Si5C6(10-12) surface [R-3c, rhombohedral] by DFT-r2SCAN => surface energy 2.8 J/m²
CuB4As3S2(118) surface [I-4m2, tetragonal] by DFT-r2SCAN => surface energy 1.0 J/m²
TaV2P(021) surface [Cmcm, orthorhombic] by DFT-r2SCAN => surface energy 2.9 J/m²
ZrRuSi2(021) surface [Cmcm, orthorhombic] by DFT-r2SCAN => surface energy 1.6 J/m²
TmScO3(11-20) surface [R-3, rhombohedral] by DFT-r2SCAN => surface energy 1.5 J/m²
PdScTe(111) surface [F-43m, cubic] by DFT-r2SCAN => surface energy 0.3 J/m²
Dy3PaNi4B16(111) surface [I-4m2, tetragonal], spin-paired calculation by DFT-r2SCAN => surface energy 2.0 J/m²
Sc6Mg2Zn(110) surface [I4/mmm, tetragonal] by DFT (LDA) => surface energy 1.2 J/m²
Mg2Ti3O8(101) surface [P1, triclinic] by DFT-r2SCAN => surface energy 1.3 J/m²
Zn7Ga24O4N26(010) surface [Imm2, orthorhombic] by DFT-r2SCAN => surface energy 0.7 J/m²
WSb6O12(10-10) surface [R-3, rhombohedral] by DFT-r2SCAN => surface energy 0.1 J/m²
LiBeSb(110) surface [F-43m, cubic] by DFT-r2SCAN => surface energy 0.8 J/m²
HfPdGe(210) surface [F-43m, cubic] by DFT-r2SCAN (remark: may be polar) => surface energy 2.1 J/m²
TaC [P63/mmc], (10-10) surface by DFT-r2SCAN => surface energy 2.5 J/m² [measured: TaC (phase not stated): mean surface energy 1.29 J/m² (1373 K)]
TiP2O6S(100) surface [Fdd2, orthorhombic] by r2SCAN+rVV10 => surface energy 0.6 J/m²
Ag3SnGe3SiP6 [Fmm2], (101) surface by r2SCAN+rVV10 => surface energy 1.0 J/m²
NiO2(210) surface [Fd-3m, cubic], spin-paired calculation by DFT-r2SCAN => surface energy 1.8 J/m²
Ru2InP(101) surface [Pmmn, orthorhombic] by DFT-r2SCAN => surface energy 1.5 J/m²
Mn2Fe2AsSe2(001) surface [P4/nmm, tetragonal] by DFT-r2SCAN => surface energy 0.3 J/m²
Zn2SnSiN4(110) surface [I-4, tetragonal] by DFT-r2SCAN => surface energy 2.0 J/m²
KTlZnSiTe4(110) surface [I222, orthorhombic] by DFT-r2SCAN (remark: may be polar) => surface energy 0.6 J/m²
Ag2Au3(111) surface [P4/m, tetragonal] by DFT-r2SCAN => surface energy 1.0 J/m²
TiReC2 [P63/mmc], (10-10) surface by DFT-r2SCAN => surface energy 2.1 J/m²
LuS2(101) surface [P21/c, monoclinic] by r2SCAN+rVV10 => surface energy 0.9 J/m²